[HSE06 hybrid DFT] an O vacancy with added 2 H near the interface of amorphous HfO2 on amorphous SiO2, 2.7 Å into the amorphous HfO2 from interface 1 (remark: one site in one model; includes a wider rearrangement of the stack; a lower structure may be missing; the passivant doesn't stay bonded at the defect; not checked against measurements): binding energy (positive if bound) relative to 2 separate atoms of interstitial H 3.8 Å into the amorphous HfO2 (Fermi level at the VBM of amorphous HfO2) = -1.60 eV